DFT results

SnPt₄Sc₅ (space group P4/mmm), uniaxially strained by +1.6% along [100] | r2SCAN (remark: doubtful: the k-mesh, or the interpolation on it, may be too coarse) | V/N: 18.9 Å3/atom
1T-SiTe2 (space group P-3m1) | rVV10 | V/N: 28.7 Å3/atom
PdCo₂Fe₅ (space group I-4m2), under biaxial strain of +1% in the (001) plane | SevenNet-0 (machine-learned potential) (remark: doubtful: it relaxed to a cell whose proportions differ from the given one's by over 8%) | V/N: 11.9 Å3/atom
Ba2AlP2 (space group Cmc21) | PET-OMat-S (machine-learned potential) | V/N: 30.9 Å3/atom
PtPdCdIn (space group Pmmm) | optPBE-vdW | V/N: 18.1 Å3/atom
Mn3Co (space group P63/mmc), at 2 GPa | SevenNet-l3i5 (machine-learned potential) | V/N: 10.5 Å3/atom
high-temperature BaSiO₃, under biaxial strain of -1.2% in the (100) plane | rigid-ion Morse (force field) | V/N: 16.2 Å3/atom
Cu₄KS₃ (space group P4/mmm), under biaxial strain of +2% in the (001) plane | PBEsol | V/N: 17.0 Å3/atom
SnIn₂Br₄ (space group C2/m) | PBEsol | V/N: 36.9 Å3/atom
Hg₃Cr (space group I4/mmm) | LDA (remark: not the ground state) | V/N: 19.1 Å3/atom
Ag₂TeI₆ (space group R-3) | LDA | V/N: 32.4 Å3/atom
CdSiBr₆ (space group R-3) | MS2 | V/N: 27.2 Å3/atom